formula  case  method  remark  result
anatase TiO<sub>2</sub>:B,Ta (1 B and 1 Ta at Ti sites, 16-formula-unit cell)  most stable ordering identified (P1), optimized at zero stress, undistorted anatase axes labeled so that a ≤ b, single-domain state at 0 K and fixed strain  DFT (PBEsol)  the same calculation in r2SCAN+rVV10 missed its lab check; the cell is polar, so this may be a frozen ferroelectric's response  mean static dielectric constant ε<sub>0</sub> 46.5; static relative permittivity along the a axis 56.3; total (electronic + ionic) dielectric constant along b 56.9; static ε<sub>r</sub> along c 26.4
rutile cell of 16 TiO<sub>2</sub> formula units in which 2 Y and 1 Mo occupy Ti sites  lowest-energy arrangement identified, unstressed, P1, a ≤ b in the ideal rutile setting, single-domain constant-strain response at 0 K  DFT (PBEsol)  the same calculation in r2SCAN+rVV10 missed its lab check; the rutile cell is partly reconstructed; the rutile cell can't hold a distortion that may lower it; the cell is polar, so this may be a frozen ferroelectric's response; undoped rutile TiO2 comes out much too soft  mean static dielectric constant ε<sub>0</sub> 153; static relative permittivity along the a axis 132; total (electronic + ionic) dielectric constant along b 127; static ε<sub>r</sub> along c 200
monoclinic (P21/c) Hf0.5Zr0.5O2 with Mg on 6.25% of the cation sites and W on 6.25% of the cation sites  stress-free, one quasi-random Hf14Zr14Mg2W2O64 cell  DFT (PBEsol)  -  tr(ε^S)/3 (static, relative) 20.5; minimum principal static dielectric constant (clamped, constant strain) 16.7; intermediate principal low-frequency dielectric constant at constant strain, ionic plus electronic 21.5; largest principal static dielectric constant at fixed strain 23.3
m-HfO<sub>2</sub> in P21/c with Se replacing anions on 3.12% of anion sites  unstrained Hf<sub>32</sub>O<sub>62</sub>Se<sub>2</sub> supercell  hybrid DFT (HSE06)  -  tr(ε^S)/3 (static, relative) 18.7; minimum principal static dielectric constant (clamped, constant strain) 15.8; intermediate principal low-frequency dielectric constant at constant strain, ionic plus electronic 18.8; largest principal static dielectric constant at fixed strain 21.6
polar orthorhombic (Pca21) Hf<sub>0.25</sub>Zr<sub>0.75</sub>O<sub>2</sub> with La on 6.25% of the cation sites and compensating vacancies on 1.56% of the O sites  zero external stress, random alloy modelled by one Zr<sub>23</sub>Hf<sub>7</sub>La<sub>2</sub>O<sub>63</sub> SQS  r²SCAN+rVV10  -  tr(ε^S)/3 (static, relative) 25.1; clamped static relative permittivity along a (long axis) 21.9; static dielectric tensor component ε<sub>22</sub> at constant strain 26.0; static dielectric constant parallel to the polarization axis c at constant strain 27.3
polar orthorhombic (Pca21) HfO2 with Si on 6.25% of the cation sites and Sn on 6.25% of the cation sites  stress-free, one quasi-random Hf28Si2Sn2O64 cell  r²SCAN+rVV10  the polar phase is strongly distorted  tr(ε^S)/3 (static, relative) 24.5; clamped static relative permittivity along a (long axis) 17.0; static dielectric tensor component ε<sub>22</sub> at constant strain 25.7; static dielectric constant parallel to the polarization axis c at constant strain 30.8
polar orthorhombic Hf<sub>0.75</sub>Zr<sub>0.25</sub>O<sub>2</sub> with Ti substituting for 6.25% of the cations  zero external stress, random alloy modelled by one Hf<sub>23</sub>Zr<sub>7</sub>Ti<sub>2</sub>O<sub>64</sub> SQS  hybrid DFT (HSE06)  -  tr(ε^S)/3 (static, relative) 24.2; clamped static relative permittivity along a (long axis) 20.7; static dielectric tensor component ε<sub>22</sub> at constant strain 26.1; static dielectric constant parallel to the polarization axis c at constant strain 25.7
rutile TiO<sub>2</sub> supercell of 12 formula units containing 1 titanium vacancy and 4 V substituting for Ti  lowest-energy arrangement identified, unstressed, P1, a ≤ b in the ideal rutile setting, single-domain constant-strain response at 0 K  r²SCAN+rVV10 with PBEsol's Born charges and ε∞  this method missed its lab check; another form of the cell is lower in this method; the cell is polar, so this may be a frozen ferroelectric's response; undoped rutile TiO2 comes out much too soft  mean static dielectric constant ε<sub>0</sub> 135; static relative permittivity along the a axis 129; total (electronic + ionic) dielectric constant along b 148; static ε<sub>r</sub> along c 128